{"compound": "Co4CuAgAl2", "space_group": "Cmmm, No. 65", "method": "WC", "remark": "doubtful: it includes the strain energy of another functional's geometry", "energy of mixing from Co2CuAl and Co2AgAl in the I4/mmm structure [meV/atom]": 8.492}